According to LC-ωPBE-D3(BJ)/SMD//B3LYP-D4, the oxidation of the Si–Si bond in the silicon cluster model SiF3-SiH2F by HO2⁻ in aqueous solution (1 M etchant, +3 explicit H2O, multi-step oxidation) (remark: this method missed its lab check) has a ΔG‡ at 25 °C (maximum rise in G from the reactants or any prior minimum) of 68.4 kJ mol⁻¹ and a log10 of the Eyring rate constant per bond (s⁻¹) at 25 °C and 1 M etchant of 0.8.
According to LC-ωPBE-D3(BJ)/SMD//B3LYP-D4, the aqueous Si-N bond scission in Si(OSiH3)(NH2)2-NHSiH3, a silicon oxynitride cluster, by HF in the presence of HCl (microsolvated by 3 additional H2O, c(preassociated etchant) = 1 mol/L, associative path) (remark: this method missed its lab check; probably overstates the barrier, as another protonated group would leave first; ωB97M-V's Si-N barriers are far below those from measured etch rates) has a ΔG‡ at 25 °C (maximum rise in G from the reactants or any prior minimum) of 37.2 kJ mol⁻¹ and a decadic logarithm of the Eyring–Polanyi rate per bond in s⁻¹ at 25 °C with the pre-formed etchant complex at 1 mol dm⁻³ of 6.3.
According to PBE0-D3(BJ)/SMD//B3LYP-D4, the aqueous cleavage of the Si-Si bond of SiH(OSiH3)(SiH3)-SiH3 (a cluster model of silicon's native oxide) by water (helped by H3PO4) (3 additional explicit H₂O, etchant at 1 mol L⁻¹, associative reaction path) (remark: this method missed its lab check) has a ΔG‡ at 25 °C (maximum rise in G from the reactants or any prior minimum) of 122.2 kJ mol⁻¹ and a log10 of the Eyring rate constant per bond (s⁻¹) at 25 °C and 1 M etchant of -8.6.
According to PBE0-D3(BJ)/SMD//B3LYP-D4, the aqueous cleavage of the Zn-O bond of Zn(OH)(H2O)2-OZn(OH)(H2O)2 (a cluster model of an oxide of In, Ga, Zn or Sn, such as IGZO or ITO) by two HF (pathway via initial coordination of the entering group to the metal, an alternative to the lowest one located, 3 additional explicit waters, preassembled etchant at 1 mol/L) (remark: this method missed its lab check; the metal has fewer neighbors than in many solids, so may react far more easily than its film; the metal may hold too few waters; ωB97M-V's barriers on metals are below measured ones; forms with a further bridge, which can be much lower, were left out) has a ΔG‡ at 25 °C (maximum rise in G from the reactants or any prior minimum) of 29.9 kJ mol⁻¹.
According to LC-ωPBE-D3(BJ)/SMD//B3LYP-D4, the oxidative attack of aqueous ClO⁻ on the Si–Ge bond of the SiH3–GeH3 cluster model of SiGe (3 addl. explicit H2O, 1 M etchant, alt. path (not lowest found), stepwise oxidation) (remark: this method missed its lab check; the vibrations don't confirm a saddle; only the oxidant's O transfer was searched, and its Cl transfer may be much faster; ωB97M-V's barriers for Ge and SiGe are far above those from measured etch rates) has a ΔG‡ at 25 °C (maximum rise in G from the reactants or any prior minimum) of 85.5 kJ mol⁻¹.
According to ωB97M-V/SMD//B3LYP-D4, the breaking of the Ge-Si bond in a cluster model of SiGe, Ge(SiH3)(OH)2-SiH3, on reaction with OH⁻ in the aqueous phase (2 additional explicit H₂O, etchant at 1 mol L⁻¹, associative reaction path) (remark: this method missed its lab check; ωB97M-V's barriers for Ge and SiGe are far above those from measured etch rates) has a ΔG‡ at 25 °C (maximum rise in G from the reactants or any prior minimum) of 64.2 kJ mol⁻¹, a log10 of the Eyring rate constant per bond (s⁻¹) at 25 °C and 1 M etchant of 1.5 and a base-10 logarithm of the second-order rate constant per bond in L/(mol·s) from the Eyring equation at 25 °C and infinite dilution of 1.5.
At the PBE0-D3(BJ)/SMD//B3LYP-D4 level, the aqueous cleavage of the Si-O bond of SiH(GeH3)2-OH (a cluster model of SiGe) by HF2⁻ (3 further explicit waters, etchant at 1 mol/L, associative path) (remark: this method missed its lab check) shows a ΔG‡ at 25 °C (maximum rise in G from the reactants or any prior minimum) of 58.0 kJ mol⁻¹ and a log10 of the Eyring rate constant per bond (s⁻¹) at 25 °C and 1 M etchant of 2.6.
At the PBE0-D3(BJ)/SMD//B3LYP-D4 level, aqueous Ge–Ge hydrolysis of the germanium model cluster Ge(OH)F2–GeH3 (associative reaction in pure water with 3 more waters included explicitly) (remark: this method missed its lab check; ωB97M-V's barriers for Ge and SiGe are far above those from measured etch rates) shows a ΔG‡ at 25 °C (maximum rise in G from the reactants or any prior minimum) of 170.0 kJ mol⁻¹ and a log10 of the reaction rate per bond in 1/s from the Eyring equation for pure water at 25 °C of -17.0.
At the r2SCAN-D4/SMD//B3LYP-D4 level, the reaction in which H2O2 oxidizes the Si-Si bond of the silicon model cluster SiH(SiH3)2-SiH3 in water (1 M etchant, +4 explicit H2O, multi-step oxidation) (remark: this method missed its lab check) shows a ΔG‡ at 25 °C (maximum rise in G from the reactants or any prior minimum) of 91.4 kJ mol⁻¹ and a log10 of the Eyring rate constant per bond (s⁻¹) at 25 °C and 1 M etchant of -3.2.
At the ωB97M-V/SMD//B3LYP-D4 level, OH⁻-induced Si–Si cleavage of SiF3-Si(OH)3 in water (cluster model for Si) (3 additional explicit H₂O, etchant at 1 mol L⁻¹, associative reaction path) (remark: this method missed its lab check) shows a ΔG‡ at 25 °C (maximum rise in G from the reactants or any prior minimum) of 88.3 kJ mol⁻¹ and a log10 of the Eyring rate constant per bond (s⁻¹) at 25 °C and 1 M etchant of -2.7.
At the PBE0-D3(BJ)/SMD//B3LYP-D4 level, the aqueous cleavage of the Si-Si bond of SiF3-SiH2F (a cluster model of silicon) by F⁻ (3 further explicit waters, etchant at 1 mol/L, associative path) (remark: this method missed its lab check; rough, as its top isn't a saddle) shows a ΔG‡ at 25 °C (maximum rise in G from the reactants or any prior minimum) of 79.2 kJ mol⁻¹ and a log10 of the Eyring rate constant per bond (s⁻¹) at 25 °C and 1 M etchant of -1.1.
At the DLPNO-CCSD(T)/CBS//B3LYP-D4 plus ωB97M-V/SMD solvation level, water-induced Si–C bond rupture facilitated by aqueous NH3 in the organosilicate low-k model compound Si(OH)F2-CH3 (3 additional explicit H₂O, etchant at 1 mol L⁻¹, associative reaction path) (remark: this method missed its lab check) shows a ΔG‡ at 25 °C (maximum rise in G from the reactants or any prior minimum) of 158.9 kJ mol⁻¹ and a log10 of the Eyring rate constant per bond (s⁻¹) at 25 °C and 1 M etchant of -15.0.
According to ωB97M-V/C-PCM//B3LYP-D4, the reaction of Si(NH2)(OH)2-N(SiH3)2 (Si3N4 cluster model) with two HF in water to break the Si–N bond (microsolvated by 3 additional H2O, c(preassociated etchant) = 1 mol/L, associative path) (remark: this method missed its lab check; probably overstates the barrier, as another protonated group would leave first; ωB97M-V's Si-N barriers are far below those from measured etch rates) has a ΔG‡ at 25 °C (maximum rise in G from the reactants or any prior minimum) of 38.3 kJ mol⁻¹ and a decadic logarithm of the Eyring–Polanyi rate per bond in s⁻¹ at 25 °C with the pre-formed etchant complex at 1 mol dm⁻³ of 6.1.
At the r2SCAN-D4/SMD//B3LYP-D4 level, the aqueous cleavage of the Ge-H bond of Ge(GeH3)3-H (a cluster model of germanium) by HF with H3O⁺ (explicit solvation by 3 extra waters, 1 molar etchant in preassociated form, direct channel, not via an adduct) (remark: this method missed its lab check; ωB97M-V's barriers for Ge and SiGe are far above those from measured etch rates) shows a ΔG‡ at 25 °C (maximum rise in G from the reactants or any prior minimum) of 124.2 kJ mol⁻¹ and a decadic logarithm of the Eyring–Polanyi rate per bond in s⁻¹ at 25 °C with the pre-formed etchant complex at 1 mol dm⁻³ of -9.0.
At the r2SCAN-D4/SMD//B3LYP-D4 level, the aqueous cleavage of the Si-Ge bond of Si(GeH3)3-GeH3 (a cluster model of SiGe) by HF with H3O⁺ (3 further explicit waters, etchant at 1 mol/L, its parts already together, direct path with no adduct) (remark: this method missed its lab check; ωB97M-V's barriers for Ge and SiGe are far above those from measured etch rates) shows a ΔG‡ at 25 °C (maximum rise in G from the reactants or any prior minimum) of 150.8 kJ mol⁻¹ and a decadic logarithm of the Eyring–Polanyi rate per bond in s⁻¹ at 25 °C with the pre-formed etchant complex at 1 mol dm⁻³ of -13.6.
At the ωB97M-V/SMD//B3LYP-D4 level, the aqueous cleavage of the Si-N bond of Si(NHSiH3)2(OH)-NHSiH3 (a cluster model of silicon nitride) by H2O2 with its O-O bond intact (3 additional explicit H₂O, etchant at 1 mol L⁻¹, associative reaction path) (remark: this method missed its lab check; ωB97M-V's Si-N barriers are far below those from measured etch rates) shows a ΔG‡ at 25 °C (maximum rise in G from the reactants or any prior minimum) of 95.2 kJ mol⁻¹, a log10 of the Eyring rate constant per bond (s⁻¹) at 25 °C and 1 M etchant of -3.9 and a base-10 logarithm of the second-order rate constant per bond in L/(mol·s) from the Eyring equation at 25 °C and infinite dilution of -3.9.